Calculations on Va_Al-Ge_Al in aluminum nitride (AlN) (charge -1, spin 1/2, about Cs symmetry, nucleus: Al with 4 N at 1.87 to 1.91 Å, 1.87 Å from the atom with the most spin) with DD-PBE0 on HSE06 geometries (remark: the isotropic part lacks core polarization) yield an isotropic hyperfine parameter a for ²⁷Al of -28.6 MHz and a ²⁷Al anisotropic hyperfine constant b (A∥ = a + 2b) of 1.02 MHz.